First-principles data

[PBEsol ΔSCF on r²SCAN+rVV10 geometries] amorphous HfO2 with 6.7 F per nm², surface Hf atom (bonded to 5 O and F, and to F of the adsorbate; 3.2 Å below the adsorbate-free surface's top heavy atom) beside reacted F2 (split into 2 × F (on Hf)), coverage 0.84 per nm² (remark: its lab check passed, but had no case like this; one small patch, and a learned potential made the glass; the surface is metastable, as it has a lower form; other products may be lower; less sure for a transition metal in a compound): hafnium 4f7/2 core-electron binding energy shift (ΔCEBE) from the same level in the substrate = 0.32 eV